Simulation summary

* AlH(N(CH3)2)2 adsorbed on Al/Co-terminated CoAl(110): rev-vdW-DF2 (remark: some starts fell apart, so it may be short-lived) minimum adsorbate–surface Al–Co distance 2.38 Å, d$_{min}$(Al_ads-Al_surf) 2.63 Å, minimum adsorbate–surface N–Al distance 2.26 Å, minimum adsorbate–surface H–Co distance 1.54 Å, r(Al–N) within the adsorbate 1.90 Å, r(C–N) within the adsorbate 1.47 Å
* the reaction CH3C(CH3)NC* → CH3C(CH2)NC* + H* on Ni/Si-terminated NiSi(111) precovered with 13.0 Si per nm², 1.16 nm² cell: RPBE//rev-vdW-DF2 (remark: not checked against measurements; the surface itself rearranges) reaction energy for separately adsorbed reactants and products -0.19 eV
* aqueous GeH(GeH3)2-OH, before any attack on the bond shown by the dash: B3LYP-D4/C-PCM Ge–O_LG distance (LG: leaving group) 1.845 Å
* clean Si(001)-2×1, strained by −1.5% in its plane, reaction SiH2Cl2(g) → SiH2Cl* + Cl* (dissociative adsorption; the two halves go to the two atoms of one dimer) at whichever two nearby dimer atoms give the lowest path (bare Si and bare Si), 2.29 nm² cell: r2SCAN+rVV10 (remark: not checked against measurements) adsorption energy before reaction, E(adsorbed) − E(separated) -0.46 eV, reaction energy from separated reactants to product -2.30 eV
* SiC (F$\bar{4}$3m, no. 216), boron replacing silicon at the intrinsic stacking fault on the (111) plane, charge -1, relative to its site in the bulk on the polar fault's lower-energy side: r2SCAN (VASP) (remark: not checked against measurements; uncertain by about 0.01 eV from the potential step across the fault) relative energy of the site with local hexagonal stacking 0.3 Å from the fault midplane on the cation-face side 0.135 eV, relative energy of the site in a hexagonally stacked layer 2.2 Å from the fault centre towards the anion-terminated face 0.018 eV, E$_{seg}$ (cubic stacking, 2.8 Å from the fault midplane toward the cation face) 0.236 eV, site energy E$_{site}$ in cubic (ABC) stacking at a distance of 4.7 Å from the central plane of the fault in the anion-face direction -0.005 eV, site energy E$_{site}$ in cubic (ABC) stacking at a distance of 12.3 Å from the central plane of the fault in the anion-face direction 0.000 eV
* amorphous SiO$_2$ slab with 4.1 Si-bound CH$_3$ groups per nm² of surface, etch step (*O)2Si(CH3)2 + HF(g) + NH3(g) → (*O)2SiF(CH3) + CH4(g) + NH3(g) (HF replacing CH3, with NH3 as the proton's relay), at the Si that starts bonded to O at 1.64, O at 1.65, C at 1.84 and C at 1.85 Å, whose 1.84 Å bond breaks, 1.45 nm² cell: r2SCAN+rVV10 (remark: this method missed its lab check on barriers; a higher saddle may lie on the way; may include the release of crowding strain; one patch of a glass that a learned potential made; one site of one small amorphous model) activation energy from the adsorbed state 1.41 eV, TS energy relative to isolated reactants 0.27 eV, backward activation energy E$_a$,b (adsorbed products as reference) 2.69 eV
* CaGe (Cmcm, no. 63), axes c < a < b: PBEsol + Boltzmann transport with electron-phonon scattering (remark: the same calculation in r2SCAN missed its lab check on Hall coefficients for a constant mean free path; so anisotropic that a polycrystal's value can lie far from the mean; the functionals disagree on the Hall coefficient's sign) ordinary Hall coefficient R$_0$ at 295 K in a weak field parallel to a (negative for electron-like carriers) -7.92 ×10⁻¹⁰ m³/C, ordinary Hall coefficient R$_0$ at 295 K in a weak field parallel to b (negative for electron-like carriers) 6.27 ×10⁻¹⁰ m³/C, 295 K low-field ordinary Hall coefficient (B along c, electrons negative, holes positive) 0.325 ×10⁻¹⁰ m³/C, ordinary ⟨R$_H$⟩ (295 K, B → 0, orientation average) -0.442 ×10⁻¹⁰ m³/C
* Ni(iPr-amd)2 adsorbed on Al/Ni-terminated NiAl(110) precovered with 12.2 Al per nm², 1.64 nm² cell, iPr-amd: N,N'-diisopropylacetamidinate: optB88-vdW//rev-vdW-DF2 (remark: the same calculation in rev-vdW-DF2 missed its lab check on clean surfaces) adsorption energy E$_{ads}$ (negative = bound) -2.15 eV
* H$_2$O$_2$ + Hf(OH)$_3$(NHHf(OH)$_3$) → Hf(OH)$_3$(OOH) + Hf(OH)$_3$(NH$_2$) (in water), undissociated molecules at 1 mol/L in pure water, no explicit solvent: r2SCAN-D4/SMD//B3LYP-D4 (remark: checked against only a few measurements) reaction free energy at 25 °C -66.9 kJ mol⁻¹
* MoCp(CO)2(NO) adsorbed on Mo(110) precovered with 1.7 (Cp) per nm², 1.75 nm² cell: rev-vdW-DF2 (remark: this method missed its lab check on clean surfaces; an adsorbed state may be short-lived; it may split as it lands) adsorption energy E$_{ads}$ (negative = bound) -6.30 eV
* β-Si$_3$N$_4$, Mg substituting for Si, charge -1, spin 1/2, about Cs symmetry, nucleus: N with 3 Si at 1.72 to 1.74 Å, 2.76 Å from the atom with the most spin, mean of 2 alike: DD-PBE0 on HSE06 geometries ¹⁴N isotropic hyperfine coupling constant 0.85 MHz, ¹⁴N dipolar HFCC A$_{dip}$ (A∥ = A$_{iso}$ + 2A_dip) 1.29 MHz, ¹⁴N nuclear quadrupole coupling constant -2.34 MHz, N↑ − N↓ in the atom's Voronoi cell 0.018 electrons
* cubic AlAs, Ir substituting for Al: DFT (r2SCAN) (remark: the spin is unsure) no. of unpaired e⁻ (charge +2) 0.0, no. of unpaired e⁻ (charge +1) 1